Simulation summary

Compound; Symmetry; System; Method; Result
FePtNi2; P4/mmm; -; GGA-PBEsol; "a 3.637 angstrom; lattice constant c 3.618 angstrom"
Nb3VN4; P3m1; -; r²SCAN; "a 3.139 angstrom; lattice constant c 11.69 angstrom"
Sc3Sb2Te; C2/m; point defect Mn_Sb, substituted fraction x = 1/10; r²SCAN; "a 7.174 angstrom; cell length b 12.45 angstrom; lattice constant c 4.146 angstrom; mean dopant-site bond length (CN = 6) 2.511 angstrom; volumetric strain based on volume per atom -0.951 %"
La2Rh3AuGa4; P-4m2; -; r²SCAN; "a 4.316 angstrom; lattice constant c 10.35 angstrom"